At the r2SCAN+rVV10 level, a ferroelectric o-phase (Pca21) Hf0.5Zr0.5O2 (111) layer between two grounded Ru (0001) contacts (6 cation planes thick, ordered alloy, hcp Ru strained to fit the film, abrupt single-domain model, polarization counted from cubic fluorite, with 1/2 F added for each outermost cation at its top interface, polarized toward the top interface, at the interface that the polarization points toward) (remark: not checked against measurements; the film reconstructed here) shows an interfacial Zr–Ru contact density (Zr in the film, Ru in the electrode) of 17.7 per nm², a length of the shortest contact between zirconium in the film and ruthenium in the electrode of 3.03 Å, a mean interfacial bond length between film Zr and electrode Ru of 3.54 Å, an interfacial Hf–Ru contact density (Hf in the film, Ru in the electrode) of 13.3 per nm², a length of the shortest contact between hafnium in the film and ruthenium in the electrode of 3.12 Å and a mean interfacial bond length between film Hf and electrode Ru of 3.48 Å.